Calculated properties

When trigonal Ca₃NbO₉Sn₂ [P-3m1, No. 164] is calculated with AM05, the density of states within about 0.4 eV of the Fermi level is 0.284 states/eV per atom.
When CaLu2SnO6 [R3] is calculated with GGA-PBEsol (remark: without LO-TO splitting), the top optical phonon is 603 cm-1.
When tetragonal CuRbS [I4/mmm, No. 139] (initial space group I4/mmm) is calculated with r²SCAN+D4, the volume is 32.2 Å³/atom.
When Nb5W2 [R-3m] is calculated with HSE06 hybrid DFT, the density of states within about 0.2 eV of the Fermi level is 0.819 states/eV per atom.
When orthorhombic ordered Ta₃Te₁.₅S₀.₅ [Amm2, No. 38] (under uniaxial strain of -3% in the [010] direction) is calculated with rVV10, the density of states within about 0.2 eV of the Fermi level is 0.636 states/eV per atom and the uniaxial stress, positive in tension is -5.842 GPa.
When tetragonal Nb₂VW₃ [P4/mmm, No. 123] is calculated with rev-vdW-DF2, the density of states within about 0.2 eV of the Fermi level is 0.719 states/eV per atom.
We ran PBE0 on tetragonal AgAsGa₂Se₂ [I-4m2, No. 119] and found that its calculated band gap is 1.52 eV.
We ran PBEsol+U on cubic Ba₂IrO₆Pt [Fm-3m, No. 225] (remark: not the ground state; doubtful: a missing or small moment may come from starting with too little spin, or none) and found that its net moment is 0.00 μB/atom.